the reaction Co(PF3)3* → Co(PF3)2* + PF3* on Al/Co-terminated CoAl(110)
functional: optB88-vdW//rev-vdW-DF2
remark: this method puts whole depositions too far uphill
reaction energy with each species adsorbed separately: -0.59 eV

amorphous In-Ga-Zn oxide (In:Ga:Zn = 2:1:1), O atom (neighbours Zn at 1.98 Å (which has 5 O), In at 2.07 Å (6 O), In at 2.08 Å (4 O); 2.6 Å from the defect) at an O vacancy holding one H (charge 0; as H on metal; the missing O was bonded to 3 In and 1 Zn; nearest metals Ga at 1.7 Å, In at 1.8 Å, In at 2.3 Å, Zn at 2.9 Å and In at 3.6 Å)
functional: r²SCAN
remark: not checked against measurements; a learned potential made the glass; this form is never the stable one in HSE06
¹⁷O Fermi contact term: -49.0 MHz
¹⁷O HFC tensor principal value of least magnitude: -36.7 MHz
intermediate-magnitude ¹⁷O A-tensor principal component: -37.4 MHz
principal value of A(¹⁷O) with the largest magnitude: -73.0 MHz

a-SiO2 with a surface OH coverage of 4.1 per nm², reaction [C5H7O2]* + MoF6 → F* + [C5H7O2]MoF5* at a full inhibitor layer of acetylacetone (enol) (bound by Hacac → C5H7O2* + H*; 0.7 per nm²), 1.45 nm² cell, gas at 10 Pa
functional: transition-state theory on optB88-vdW//r2SCAN+rVV10
remark: not checked against measurements; an unconfirmed saddle; one patch of a glass that a learned potential made; the slab has a lower form; with estimated vibrations
log10 of the surface reaction rate constant relative to the adsorbed state, k in s⁻¹, T = 400 °C: 3.8

polar orthorhombic (Pca21) Hf0.5Zr0.5O2 with Mn on 6.25% of the cation sites and compensating vacancies on 3.12% of the O sites, stress-free, one quasi-random Hf15Zr15Mn2O62 cell
functional: LDA
remark: not checked against measurements
unit-cell parameter a: 5.184 Å
lattice parameter b: 4.989 Å
lattice parameter c: 5.039 Å

cleavage of iodine from surface-bound SiCl3I, with SiCl3 and I both staying adsorbed, on Mo3Si(110) terminated by silicon
functional: rev-vdW-DF2
remark: this method missed its lab check; DFT didn't follow the whole path
saddle-point energy with respect to the gaseous reactant: -0.63 eV

gaseous ReBr3, name: rhenium tribromide
functional: ωB97X-D3(BJ)
Re partial atomic charge (Hirshfeld): 0.38 e
minimum Hirshfeld atomic charge q(Br): -0.13 e
highest Hirshfeld charge on any Br atom: -0.12 e
Hirshfeld spin population on the Re atom: 3.36
minimum Br atomic spin population (Hirshfeld): 0.18
highest Br Hirshfeld spin population: 0.23

clean Mo(110), Zn atom (bonded to 2 C, and to 4 Mo of the surface) of intact adsorbed ZnEt2, coverage 0.89 per nm²
functional: r2SCAN on r2SCAN+rVV10 geometries
remark: at best metastable, as a reacted form is lower
initial-state Bader charge of Zn (no core hole): 0.36 e
Bader charge of Zn with the core hole (hole charge included): 0.60 e
adsorbate Bader electron gain in the core-hole state (overstates charge transfer): 0.83

dissociative electron attachment to gas-phase CH2FCF3 yielding F⁻ and CF3CH2, parent molecule: 1,1,1,2-tetrafluoroethane
functional: CCSD(T)//ωB97X-D3(BJ)
remark: not checked against measurements
thermochemical threshold at 0 K: 1.34 eV